Computed values

Compound; Space group; System; Functional; Remark; Result
Ru(acac)2(CO)2 adsorbed on Ru(0001) precovered with 12.6 Si per nm²; -; 1.59 nm² cell, acac: acetylacetonate; RPBE//rev-vdW-DF2; "the same calculation in rev-vdW-DF2 missed its lab check on clean surfaces; the surface itself rearranges; an adsorbed state may be short-lived; the layer has a lower arrangement that the search missed; the search may have missed a lower arrangement of the layer"; "adsorbate binding energy (negative = attractive) 0.66 eV; shift in adsorption energy vs. the clean surface (positive if weaker) 0.14 eV"
subsurface interstitial O under the Si-terminated MnP-type RhSi(011) surface; -; axes b < a < c, the most weakly bound atom of an adsorbed layer of 5.1 O atoms/nm² (4 per cell), with the others left on the surface, most stable site up to 2.15 Å deep; rev-vdW-DF2; -; "largest O-induced displacement of a host atom (all O atoms in the cell combined) 1.16 Å; energy needed to deform the host lattice to accommodate all O atoms in the cell 3.91 eV"
bare (10-10) face of AlN; -; F atom (bonded to Al of the surface) of reacted F2 (split into 2 × F (on Al)), coverage 1.08 per nm²; PBEsol ΔSCF on r2SCAN+rVV10 geometries; "not checked against measurements; other products may be lower"; F 1s binding energy shift relative to F bonded to F in gas-phase F₂ -7.59 eV
acid hydrolysis of the Si–N bond in the silicon nitride cluster model Si(OH)₃-NHSiH₃ by H₃O⁺ in aqueous solution; -; no further explicit waters, etchant at 1 mol/L, associative path; LC-ωPBE-D3(BJ)/SMD//B3LYP-D4; "this method missed its lab check; with so few waters the separated reactants lie too high, so the etchant seems too reactive"; "G_rel of the reactant complex (RC) at 25 °C, with the infinitely separated reactants set to zero -34.9 kJ mol⁻¹; Gibbs free energy of the intermediate (adduct) relative to the separated reactants at 25 °C -29.2 kJ mol⁻¹; ΔG(isolated reactants → transition state 2) for cleavage of the Si–N bond at 25 °C 24.2 kJ mol⁻¹; ΔG of the product complex vs. separated reactants (25 °C) -91.3 kJ mol⁻¹"
Pd₂In; Pnma; -; GGA-PBEsol; not checked against measurements; "G/A (ballistic) across (001) 0.679 ×10¹⁵ S/m²; G/A (ballistic) across (100) 0.418 ×10¹⁵ S/m²; G/A (ballistic) across (010) 0.608 ×10¹⁵ S/m²; G/A (ballistic) across (110) 0.544 ×10¹⁵ S/m²; G/A (ballistic) across (101) 0.496 ×10¹⁵ S/m²; G/A (ballistic) across (011) 0.662 ×10¹⁵ S/m²"
F-modified hydroxylated m-HfO₂(-111) (2.3 terminal + 2.3 bridging OH/nm², 4.6 OH/nm² replaced by F); -; recoil ejection of HfF from the surface, kick along the outward normal to the group HfF as a whole with ligands that it shared with its neighbours, which has 5 Hf-O, 1 Hf-F and 1 F-Hf bonds to the surface and whose Hf lies 1.19 Å below the highest atom, 1.31 nm² cell at 0 K; r2SCAN molecular dynamics; "not checked against measurements; may be off, as the trajectory didn't conserve energy well; it passes close to another atom; a weaker kick sends it skimming sideways, and might free it in the end; the threshold for a recoil of one of its atoms alone could be quite different"; Eth (Hf ejected as HfF₂O) 18.7 eV
bare Rh(111) following hydrogen adsorption, 24.1 × 10¹⁴ cm⁻² H added; -; 0.75 nm² cell; RPBE//r2SCAN+rVV10; "a rebuilt layer, which a real surface needn't reach; r2SCAN+rVV10 missed its lab check on level shifts; r2SCAN+rVV10's magnetism here may be an artefact"; "work function 4.79 eV; ΔWF vs. unmodified surface -0.20 eV"
gas-phase DEA channel Cr(CO)₅(PF₃) + e⁻ → Cr(CO)₄(PF₃)⁻ + CO; -; -; r2SCAN-D4//ωB97X-D3(BJ); not checked against measurements; thermodynamic energy threshold E_thr at 0 K -0.57 eV
reaction SiH₃Cl* → SiH₂Cl* + H* on Si-terminated PtSi(011) (axes b < a < c) precovered with 6.3 Cl per nm²; -; 1.58 nm² cell; r2SCAN+rVV10//rev-vdW-DF2; the same calculation in rev-vdW-DF2 missed its lab check on clean surfaces' barriers; "Ea from the adsorbed reactant 0.70 eV; energy of the activated complex relative to the reactant in the gas phase 0.42 eV"
geminal-silanol-terminated α-quartz SiO₂(0001) (9.7 OH nm⁻²); -; etch step (*O)2SiF2 + HCl(g) + NH3(g) → (*O)SiClF2 + *OH + NH3(g) (HCl breaking the Si-O back bond, with NH3 as the proton's relay), 1.44 nm² cell; HSE06-D3(BJ)//r2SCAN+rVV10; "r2SCAN+rVV10 missed its lab check on barriers; a higher saddle may lie on the way; the saddle covers only a later part of the step; the saddle covers only part of the step"; reverse barrier from the adsorbed products 0.21 eV
amorphous 2:1:2 indium-gallium-zinc oxide; -; "Ga atom (bonded to 4 O; 3.65 Å from the defect) at interstitial H (charge +1; as a hydroxyl; nearest metals In at 2.6 Å, Zn at 2.7 Å, In at 2.7 Å, Ga at 2.7 Å and In at 3.0 Å)"; r²SCAN; "such values missed their lab check; a learned potential made the glass"; "nuclear quadrupole coupling constant C_Q of ⁷¹Ga 18.1 MHz; electric field gradient asymmetry parameter 0.34"
gas-phase reaction of Cp2WH2 with SiCl₄ to give Cp2W(H)Cl and SiHCl₃; -; -; ωB97X-D3(BJ); -; "singlet TS entropy relative to isolated reactants (T = 298 K, p = 1 bar) -167.5 J/(mol K); change in zero-point energy on going from the free reactants to the singlet transition state 3.0 kJ mol⁻¹"
reaction Co(tmeda)Cl2* → Co(CH3N(CH3)CH2CHN(CH3)CH3)Cl2* + H* on Co/Si-terminated CoSi2(110); -; tmeda: tetramethylethylenediamine; harmonic transition-state theory on optB88-vdW//rev-vdW-DF2; "the same calculation in rev-vdW-DF2 missed its lab check on barriers; a much lower path may exist; further bonds break past the saddle"; "log10 of the forward rate coefficient in s⁻¹ at 200 °C 4.4; log10 of the forward rate coefficient in s⁻¹ at 300 °C 6.2; log10 of the forward rate coefficient in s⁻¹ at 400 °C 7.5; log10(k_rev/s⁻¹) at 300 °C, per site at unit coverages 6.8; log10 of the reaction probability per gas-surface collision at 300 °C 0.0"
Ni; Fm-3m; Rh on Ni's site at the 1/2⟨110⟩ edge dislocation, Burgers vector 1/2⟨110⟩, line along ⟨112⟩, glide plane (111), one defect per 8.7 Å of line; RPBE; -; "shortest bond length of Rh at the dislocation core 2.48 Å; Löwdin charge on Rh at the dislocation core -0.13 e; local magnetic moment of Rh at the dislocation core (Hirshfeld partitioning) 0.66 μB; distance of the lowest-energy site from the dislocation core centre 2.9 Å; excess Voronoi cell volume at its preferred segregation site in the solute-free core 6.3 %"
Ge(100)-(2×1):H, one H per surface dimer atom; -; reaction Ge-H* + TiCl4 → Ge-Cl* + TiHCl3 (ligand's swap with surface hydrogen), 1.28 nm² cell; transition-state theory on r2SCAN+rVV10; "not checked against measurements; the products lie above the transition state"; "log10[k(300 °C)/s⁻¹], starting from the adsorbed state 2.4; log10[k(400 °C)/s⁻¹], starting from the adsorbed state 3.9"
Si–O bond cleavage by H₃PO₄ in the low-k organosilicate cluster model Si(CH₃)F₂-OSiH₃ in aqueous solution; -; 3 further explicit waters, etchant at 1 mol/L, associative path; B3LYP-D4/C-PCM; this method missed its lab check; Gibbs free energy at 25 °C of the upper point relative to the lower point (points taken from the ωB97M-V barrier) 62.9 kJ mol⁻¹